- pair of neutral Ta and Pb atoms in vacuum, lowest electronic state found, relative to the separate atoms: scalar-relativistic PBE0 (remark: not checked against measurements; lacks spin-orbit coupling, which matters here) interaction energy (2 Å apart) 3.469 eV, interaction energy (2.2 Å apart) 0.041 eV, interaction energy (2.4 Å apart) -1.508 eV
- an isolated pair of neutral Re and Ir atoms, lowest electronic state found, relative to the separate atoms: scalar-relativistic ωB97M-V (remark: not checked against measurements; lacks spin-orbit coupling, which matters here) interaction energy (1.1 Å apart) 177.1 eV, interaction energy (1.2 Å apart) 106.7 eV, interaction energy (1.3 Å apart) 63.59 eV, interaction energy (1.4 Å apart) 36.92 eV, interaction energy (1.5 Å apart) 20.53 eV, interaction energy (1.6 Å apart) 10.59 eV
- pair of neutral Os and Ir atoms in vacuum, lowest electronic state found, relative to the separate atoms: scalar-relativistic LDA (remark: not checked against measurements; lacks spin-orbit coupling, which matters here) interaction energy (1.1 Å apart) 176.9 eV, interaction energy (1.2 Å apart) 104.7 eV, interaction energy (1.3 Å apart) 60.27 eV, interaction energy (1.4 Å apart) 32.96 eV, interaction energy (1.5 Å apart) 16.26 eV, interaction energy (1.6 Å apart) 6.151 eV